formula & symmetry & system & method & remark & work function [eV] \\
\hline
YZrAs (100) & P4/nmm & d_slab = 6.1 Å & HSE06 & - & 3.62 \\
Y3CBi (10-10) & P6_3/mmc & d_slab = 5.8 Å & PBEsol & - & 3.52 \\
NiSeS & P213 & (001) surface, 14.2 Å film & r²SCAN+rVV10 & - & 5.02 \\
NbW (111) & Fd-3m & d_slab = 18.5 Å & PBEsol+SOC & - & 3.71 \\
PtZnIn (110) & F-43m & d_slab = 6.5 Å & HSE06 & - & 4.19 \\
Pt5Zn & P4/mmm & (101) surface, 10.7 Å film & HSE06 & - & 4.95 \\
Y2NiZn & - & (110) surface slab, thickness ≈ 10 Å, Cu substituted for the outermost Y & r²SCAN & - & 4.07 \\
In2Ga4Te5Se & - & I substituting for Te (site 3 of 5) in a sheet, 1 in 15 & HSE06 & doubtful & 3.72 \\
IrAuSn4 (101) & P4/mmm & d_slab = 15.0 Å & HISS & - & 4.34 \\
MgY2Ag & - & (110) surface slab, thickness ≈ 10 Å, Cu substituted for the outermost Ag & HSE06 & - & 3.60 \\
AgSn2Bi & P21/m & (001) surface, 11.1 Å film & HSE06 & - & 4.11 \\
Zr4CuC2N & R-3m & (11-20) surface, 4.9 Å film & LDA & - & 3.51 \\